Simulation summary

lead hafnium titanium oxide Pb₂HfTiO₆ (I4mm, #107), +2% biaxial strain in the (100) plane, other dimensions held by DFT (r2SCAN) -> mean nearest-neighbour distance 2.064 Å, minimum distance from Hf to its nearest neighbors 1.934 Å, distance from Hf to its farthest first-shell neighbor 2.394 Å
Cd2AsBr (R3m), on the lattice of Hg2AsBr by DFT-LDA -> mean nearest-neighbour distance 2.610 Å, mean first-shell distance at the Cd site 2.548 Å
Bi4Te2Se (R-3m), +1.6% uniaxial strain along [1-100], other dimensions held by PBE+D3(BJ) -> mean nearest-neighbour distance 3.073 Å, minimum distance from Bi to its nearest neighbors 3.054 Å, distance from Bi to its farthest first-shell neighbor 3.118 Å
Ni₂GeSi (Pmc2₁, #26), +1% biaxial strain in the (010) plane, other dimensions held by DFT (PBE) -> mean nearest-neighbour distance 2.330 Å, minimum distance from Si to its nearest neighbors 2.302 Å, distance from Si to its farthest first-shell neighbor 2.811 Å
hafnium molybdenum telluride HfMoTe₄ (Pm, #6), on the lattice of WMoTe4 by rVV10 -> mean nearest-neighbour distance 2.819 Å, Hf-site bond length averaged over the 8 nearest neighbours 3.044 Å
CoAuIn₂ intermetallic (Cmmm, #65), +3% biaxial strain in the (100) plane, other dimensions held by DFT (PBE) -> mean nearest-neighbour distance 2.791 Å, minimum distance from Au to its nearest neighbors 2.769 Å, distance from Au to its farthest first-shell neighbor 2.938 Å
Sn₂Ge₂SSe₇ (Cm, #8), +3% uniaxial strain along [001], other dimensions held by PBE+D3(BJ) -> mean nearest-neighbour distance 2.607 Å, minimum distance from Sn to its nearest neighbors 2.635 Å, distance from Sn to its farthest first-shell neighbor 2.745 Å
tin oxide SnO₂, sheet by DFT (PBE) -> mean nearest-neighbour distance 2.123 Å, height difference Δz between the highest and lowest atoms 2.027 Å, lattice parameter a 3.232 Å, O-site bond length averaged over the 3 nearest neighbours 2.123 Å
VHfS₂Se₂, sheet, +2% uniaxial strain along a shortest lattice vector, other dimensions held by DFT (PBEsol) -> mean nearest-neighbour distance 2.453 Å, height difference Δz between the highest and lowest atoms 3.067 Å, minimum distance from Hf to its nearest neighbors 2.485 Å, distance from Hf to its farthest first-shell neighbor 2.664 Å
LuNi₄Sn intermetallic (F4̄3m, #216), +1% biaxial strain in the (001) plane, other dimensions held by DFT (PBEsol) -> mean nearest-neighbour distance 2.583 Å, minimum distance from Ni to its nearest neighbors 2.444 Å, distance from Ni to its farthest first-shell neighbor 2.463 Å
AlSi₂TaO₈ (I4̄m2, #119), on the lattice of ScSi2TaO8 by DFT (PBE) -> mean nearest-neighbour distance 1.732 Å, Al-site bond length averaged over the 8 nearest neighbours 2.175 Å
cesium silver fluoride CsAgF₃ (I4/mcm, #140), +2.4% biaxial strain in the (001) plane, other dimensions held by DFT (r2SCAN) -> mean nearest-neighbour distance 2.322 Å, minimum distance from Cs to its nearest neighbors 3.171 Å, distance from Cs to its farthest first-shell neighbor 3.243 Å